DFT results

At the PBE+D3(BJ) level, a sheet of Zn2SnBr6 shows an ionization energy of 6.53 eV.
At the PBE+D3(BJ) level, an isolated sheet of Mg₂SnSe₆Te shows an ionization energy of 5.62 eV.
According to DFT-PBEsol, a sheet of PbO (remark: doubtful) has an ionization energy of 4.75 eV.
According to DFT (r2SCAN), an isolated sheet of SnO₂ has an ionization energy of 8.73 eV.
According to SCAN, a sheet of SnSSe (+1.2% biaxial strain in its plane) (remark: doubtful) has an ionization energy of 6.50 eV.
At the DFT (LDA) level, an isolated sheet of ScSbSeTe₂ (remark: doubtful) shows an ionization energy of 5.82 eV.
At the DFT-PBE level, an isolated sheet of WS₂ shows an ionization energy of 5.69 eV.
At the DFT (r2SCAN) level, a sheet of MnCl3 shows an ionization energy of 6.78 eV.
At the HSE06@PBE level, an isolated sheet of WMoS₄ shows an ionization energy of 6.03 eV.
At the DFT-PBE level, an isolated sheet of Ba₃SnO₄ (on the lattice of Sr3SnO4) (remark: doubtful) shows an ionization energy of 2.81 eV.
At the RPBE level, an isolated sheet of BAs shows an ionization energy of 4.86 eV.
According to PBE+SOC, an isolated sheet of SnGe₃Se₄ (+0.8% biaxial strain in its plane) (remark: doubtful) has an ionization energy of 4.53 eV.
According to DFT-PBE, an isolated sheet of AlGa₅Se₆ (-0.75% biaxial strain in its plane) (remark: doubtful) has an ionization energy of 5.80 eV.
At the hybrid DFT (HSE06) level, an isolated sheet of GeS shows an ionization energy of 5.54 eV.
According to PBEsol+D3, an isolated sheet of CuBr has an ionization energy of 5.11 eV.
According to DFT-PBEsol, an isolated sheet of InGaSe₂ (+3% biaxial strain in its plane) has an ionization energy of 5.75 eV.
At the HSE06@PBE level, an isolated sheet of BN shows an ionization energy of 6.63 eV.
At the DFT-PBE level, an isolated sheet of Ti₂Se₃S (+3% biaxial strain in its plane) shows an ionization energy of 6.31 eV.
According to DFT (LDA), an isolated sheet of W₂MoS₅Se (remark: doubtful) has an ionization energy of 5.80 eV.
At the DFT-PBEsol level, an isolated sheet of HfSSe shows an ionization energy of 5.67 eV.
According to DFT (LDA), an isolated sheet of MoS₂ (-2% uniaxial strain along a shortest lattice vector) has an ionization energy of 6.22 eV.
According to DFT-PBE, an isolated sheet of TiSSe (remark: doubtful) has an ionization energy of 6.20 eV.
According to DFT (r2SCAN), an isolated sheet of PbSb₂Te₄ has an ionization energy of 5.27 eV.
At the r2SCAN+D3(BJ) level, an isolated sheet of InS (+4.5% uniaxial strain along a shortest lattice vector) shows an ionization energy of 6.56 eV.
According to DFT-PBEsol, a sheet of PbSe has an ionization energy of 4.42 eV.
According to hybrid DFT (HSE06), an isolated sheet of GeSe (-1% biaxial strain in its plane) (remark: doubtful) has an ionization energy of 6.08 eV.
According to DFT-PBEsol, an isolated sheet of In₄Se₃S (remark: doubtful) has an ionization energy of 6.06 eV.
According to HSE06@PBE, a sheet of Bi2In2Se3TeS2 (remark: doubtful) has an ionization energy of 6.44 eV.
At the vdW-DF-cx level, an isolated sheet of Ba₂SnGeTe₄ (remark: doubtful) shows an ionization energy of 3.38 eV.
At the hybrid DFT (HSE06) level, a sheet of CaCdCl4 (+3% uniaxial strain in its plane, at right angles to a shortest lattice vector) shows an ionization energy of 8.96 eV.
According to DFT-PBEsol, an isolated sheet of CdS has an ionization energy of 5.23 eV.
According to HSEsol, an isolated sheet of Mo₂S₃Se (remark: doubtful) has an ionization energy of 6.44 eV.